PBEsol ΔSCF on r2SCAN+rVV10 geometries gives a Si atom (in SiH3; bonded to 3 H, and to Si of the surface) of reacted SiH4 (split into SiH3 (on Si) and H (on Si)) on bare Si(100), with buckled dimers (p(2×2)) (coverage 0.85 per nm²) (remark: its lab check passed, but had no case like this; other products may be lower) a BE(Si 2p3/2) relative to E_vac of the surface prior to adsorption (single-line experimental calibration) of 105.20 eV and a Si 2p3/2 chemical shift referenced to the substrate's own Si 2p3/2 line of 0.86 eV.